Computed values

| compound | symmetry | case | method | remark | result | experimental value |
|---|---|---|---|---|---|---|
| CrPt$_{2}$CoO$_{4}$ | P-1 | under biaxial strain of +1.6% in the (010) plane | DFT (PBEsol) | doubtful | energy relative to the unstrained cell 7.050 meV/atom | - |
| Ti2Mo2CN3 | P3m1 | -1.5% uniaxial strain along [0001] | DFT (PBE) | - | mean transverse strain 0.378 % | - |
| ZrSi | Fm-3m | - | DFT (PBEsol) | - | density of states within about 0.2 eV of the Fermi level 0.244 states/eV per atom; mean Fermi velocity 4.495 10⁵ m/s; shear modulus (Hill average) 48.94 GPa; Young's modulus (Hill average) 129.6 GPa; elastic constant C11 298.4 GPa; elastic constant C12 35.48 GPa | - |
| B1 CdSe | - | - | DFT (PBE) | - | Poisson's ratio (Hill average) 0.305; longitudinal speed of sound in a polycrystal 3.807 km/s; transverse speed of sound in a polycrystal 2.017 km/s; elastic Debye temperature 234.4 K | CdSe (P63mc): Poisson's ratio = 0.37, longitudinal speed of sound = 3.57 km/s (single crystal, low temperature, resonant Brillouin scattering), transverse speed of sound = 1.54 km/s (300 K), Debye temperature = 181 K |
| AuScF$_{4}$ | Cmmm | - | r2SCAN meta-GGA | - | calculated band gap 1.21 eV | - |
| cubic ZrOS | - | - | DFT (PBEsol) | - | lowest optical phonon at the zone centre (negative if imaginary) 137.6 cm⁻¹; mean electronic relative permittivity 7.889; long-wavelength refractive index (mean over directions) 2.809; birefringence (extraordinary less ordinary index) 0.000 | - |
| TiO$_{2}$ | P3$_{2}$21 | - | LAK | doubtful | hole mass (harmonic mean over directions) 1.771 m_e | TiO2 (anatase, I41/amd): hole mass = 0.8 m_e (298 K) |
| TiCuAl$_{2}$ | P4/mmm | - | EAM (force field) | doubtful: it relaxed to a cell whose proportions differ from the given one's by over 8% | volume 15.8 Å³/atom | - |
| Sr$_{2}$VP$_{2}$O$_{9}$ | Cc | - | PBE+U | - | magnetic moment 0.07 μB/atom | - |
| Lu$_{4}$Ti$_{3}$O$_{12}$ | R-3 | under biaxial strain of -2% in the (0001) plane | optB88-vdW | - | calculated smallest direct gap 3.076 eV | - |
| SnZr$_{3}$S$_{2}$Se$_{6}$ | Pm | - | PET-MAD-S 1.6+D3(BJ) (machine-learned potential) | - | formation energy -1.34 eV/atom | - |
| TiMoN$_{2}$ | P-6 | - | DFT (PBEsol) | - | density 6.954 g/cm³; mean distance to the nearest neighbour 2.005 Å; lattice constant a 5.055 Å; lattice constant c 5.562 Å; mean distance from the Ti site to its first shell of neighbours 2.069 Å | - |
| HfSn$_{3}$O$_{8}$ | P2/m | - | DFT (PBE) | - | electron effective mass 0.24 m_e | - |
| ordered In$_{0.5}$Ga$_{0.5}$N | Cm | under biaxial strain of +2.4% in the (010) plane | GFN1-xTB (tight binding) | - | volume 15.3 Å³/atom | - |
| Sc$_{4}$InGaN$_{6}$ | C2/m | -4.5% equibiaxial strain in (001), other strain components zero | PET-OMat-S+D3(BJ) (machine-learned potential) | - | energy relative to the unstrained cell 77.33 meV/atom; mean in-plane stress, positive in tension -27.84 GPa | - |
| TiWPtCu | P4mm | - | EAM (force field) | doubtful: it relaxed to a cell whose proportions differ from the given one's by over 8% | elastic constant C44 91.86 GPa; Poisson's ratio (Hill average) 0.372; longitudinal speed of sound in a polycrystal 4.286 km/s; transverse speed of sound in a polycrystal 1.932 km/s; elastic Debye temperature 262.9 K | - |